Simulation summary

| Formula | Case | Method | Remark | Result |
|---|---|---|---|---|
| 2×1-reconstructed clean Si(001) | reaction GeH3CH3(g) → GeH2CH3* + H* (dissociative adsorption) at the two atoms of one dimer (bare Si and bare Si), periodic surface cell, 2.36 nm² | transition-state theory on r²SCAN+rVV10 | this method missed its lab check on barriers | log10 k (s⁻¹) for barrier crossing from the adsorbed state, 800 °C 10.8; log10 k (s⁻¹) for barrier crossing from the adsorbed state, 1000 °C 11.1 |
| otherwise H-covered Si(001)-2×1, with its top layer of Ge | reaction GeH2* → Ge* + H2(g) (elimination from an adsorbed fragment; the group's H leaves with one of its own H atoms) bridging neighbouring atoms of two dimers in one row (Ge and Ge), 2.36 nm² cell | transition-state theory on RPBE//r²SCAN+rVV10 | not checked against measurements; a lower path may exist | log10 k (k in s⁻¹) at 400 °C 3.2; log10 k (k in s⁻¹) at 600 °C 5.6; log10 k (k in s⁻¹) at 800 °C 7.2; log10 k (k in s⁻¹) at 1000 °C 8.3 |
| α-quartz SiO2(10-10) with 7.6 vicinal silanols per nm² | etch step (*O)3Si(OH) + HF(g) + NH3(g) → (*O)2SiF(OH) + *OH + NH3(g) (HF breaking the Si-O back bond, with NH3 as the proton's relay), supercell cross-section 1.31 nm² | transition-state theory on HSE06-D3(BJ)//r²SCAN+rVV10 with a CCSD(T) cluster correction | r2SCAN+rVV10 missed its lab check on barriers; the products lie above the transition state | log₁₀ of the surface reaction rate constant k (s⁻¹) from the adsorbed state at 25 °C -13.7; log₁₀ of the surface reaction rate constant k (s⁻¹) from the adsorbed state at 250 °C -2.7; log₁₀ of the surface reaction rate constant k (s⁻¹) from the adsorbed state at 600 °C 3.2 |